{"formula": "Ca2BiNbO6", "sg": "P4/mmm", "xc": "DFT-PBEsol", "formation energy [eV atom⁻¹]": -2.20}
{"formula": "ZrTiCu2", "sg": "P4mm", "xc": "DFT-PBEsol", "formation energy [eV atom⁻¹]": -0.08}
{"formula": "TiNb2N3", "sg": "C2/m", "xc": "DFT-r2SCAN", "remark": "doubtful: it includes the strain energy of another functional's geometry", "formation energy [eV atom⁻¹]": -1.40}
{"formula": "WP (tungsten phosphide)", "sg": "P-6m2", "xc": "DFT-PBEsol", "formation energy [eV atom⁻¹]": -0.49}
{"formula": "NbTa5IrPt", "sg": "Pmm2", "xc": "DFT-r2SCAN", "formation energy [eV atom⁻¹]": -0.50}
{"formula": "SnCuO2", "sg": "P4mm", "xc": "vdW-DF", "formation energy [eV atom⁻¹]": -0.98}
{"formula": "Mg2CdZnO4", "sg": "P3m1", "case": "P3m1 order with 20% unlike pairs", "xc": "MACE-MPA-0+D3(BJ) (machine-learned potential)", "formation energy [eV atom⁻¹]": -2.07}
{"formula": "SnGeSe4", "sg": "I-4", "xc": "DFT-r2SCAN", "formation energy [eV atom⁻¹]": -0.35}
{"formula": "VNbO4", "sg": "Cm", "xc": "DFT (LDA)", "remark": "doubtful: it includes the strain energy of another functional's geometry", "formation energy [eV atom⁻¹]": -2.89}
{"formula": "CaMn3Pt4O12", "sg": "Immm", "xc": "PBE+U", "formation energy [eV atom⁻¹]": -1.47}
{"formula": "CdSiH3F3", "sg": "Pmmm", "xc": "DFT-PBEsol", "formation energy [eV atom⁻¹]": -1.17}
{"formula": "B3NSb2", "sg": "P3m1", "xc": "revTPSS", "remark": "doubtful: it includes the strain energy of another functional's geometry", "formation energy [eV atom⁻¹]": 0.78}
{"formula": "PtPd4NiSi3", "sg": "Pm", "xc": "DFT-r2SCAN", "remark": "doubtful: it includes the strain energy of another functional's geometry", "formation energy [eV atom⁻¹]": -0.60}
{"formula": "MgZnO2", "sg": "R3m", "xc": "DFT-r2SCAN", "formation energy [eV atom⁻¹]": -2.23}
{"formula": "La2GeBr2", "sg": "R-3m", "xc": "r²SCAN+D3(BJ)", "formation energy [eV atom⁻¹]": -1.87}
{"formula": "Li4Mn3NiO8", "sg": "R-3m", "xc": "DFT (LDA)", "remark": "not the ground state", "formation energy [eV atom⁻¹]": -2.07}
{"formula": "HgGaSSe", "sg": "P3m1", "xc": "PET-OMat-S (machine-learned potential)", "remark": "doubtful: it includes the strain energy of another functional's geometry", "formation energy [eV atom⁻¹]": -0.18}
{"formula": "NaLiTaNbS6", "sg": "R3", "xc": "DFT-PBEsol", "formation energy [eV atom⁻¹]": -0.94}
{"formula": "TiMg", "sg": "R-3m", "xc": "r²SCAN+rVV10", "remark": "doubtful: it includes the strain energy of another functional's geometry", "formation energy [eV atom⁻¹]": 0.21}
{"formula": "Lu4NiAl12", "sg": "Im-3m", "xc": "DFT-PBE", "formation energy [eV atom⁻¹]": -0.44}
{"formula": "Co3Au3Sn2", "sg": "Amm2", "xc": "DFT-PBEsol", "formation energy [eV atom⁻¹]": 0.16}
{"formula": "La2Se3 (lanthanum(III) selenide)", "sg": "R-3m", "xc": "r²SCAN+rVV10", "remark": "doubtful: it includes the strain energy of another functional's geometry", "formation energy [eV atom⁻¹]": -2.19, "expt.": "La2Se3 (I-43d): formation enthalpy = -933.5 kJ/mol"}
{"formula": "MgZn4S5", "sg": "R3m", "xc": "DFT-r2SCAN", "remark": "doubtful: it includes the strain energy of another functional's geometry", "formation energy [eV atom⁻¹]": -1.10}
{"formula": "PdPt2NiSi4", "sg": "Pm", "xc": "DFT-r2SCAN", "formation energy [eV atom⁻¹]": -0.59}
{"formula": "ZnGeO2", "sg": "Cmc21", "xc": "rSCAN", "remark": "doubtful: it includes the strain energy of another functional's geometry", "formation energy [eV atom⁻¹]": -1.31}
{"formula": "In2GaNAs2", "sg": "P3m1", "xc": "PET-OMat-S (machine-learned potential)", "formation energy [eV atom⁻¹]": -0.06}
{"formula": "cubic cobalt hexafluorozirconate", "xc": "DFT-PBEsol", "formation energy [eV atom⁻¹]": -2.93}
{"formula": "TlMnZr2F11", "sg": "C2/m", "xc": "PBE+U", "formation energy [eV atom⁻¹]": -3.61}
{"formula": "B4 magnesium oxide", "xc": "revPBE", "formation energy [eV atom⁻¹]": -2.48, "expt.": "MgO (Fm-3m): formation enthalpy = -603 kJ/mol (from combustion enthalpy of the element)"}
{"formula": "RhCu", "sg": "Cmmm", "xc": "DFT-PBE", "formation energy [eV atom⁻¹]": 0.14}
{"formula": "Ta2Si4C5Ge", "sg": "P3m1", "xc": "DFT-r2SCAN", "remark": "doubtful: it includes the strain energy of another functional's geometry", "formation energy [eV atom⁻¹]": -0.05}
{"formula": "Li2CoCl4", "sg": "Cmmm", "xc": "PET-OMat-S (machine-learned potential)", "formation energy [eV atom⁻¹]": -1.44}